formula, symmetry, case, theory, remark, ²⁹Si a_iso [MHz], b(²⁹Si) (A∥ = a + 2b) [MHz]
diamond cubic Si, Fd-3m, "Au on Si's site next to interstitial O, charge 0, spin 1/2, about Cs symmetry, nucleus: Si with 4 Si at 2.33 to 2.36 Å, 4.72 Å from the atom with the most spin, mean of 2 alike", r2SCAN on HSE06 geometries, the isotropic part lacks core polarization, -12.4, -2.57